At the BEEF-vdW on rescaled rev-vdW-DF2 geometries level, H/RuAl(110) (Al–Ru-terminated surface) (H at its most stable site, 1.3 atoms/nm²) (remark: the same calculation in rev-vdW-DF2 missed its lab check on pure metals) shows a ΔE_ads for ½ H2(g) + * → H* (negative if exothermic) of -0.49 eV.